Calculated properties

* AlGeSe (R3̄m): DD-r2SCANH with spin-orbit coupling DD-r2SCANH minimum direct gap minus fundamental gap 0.14 eV
* Ti9S10 (P-6m2): GGA-PBE magnetization M 0.07 μB per atom
* Ba3ThPo2O9 (P-3m1): HSE cell volume per atom 17.9 Å3/atom
* Nb3PtB4 (Pmmm), no spin: GGA-PBE incompressibility 267 GPa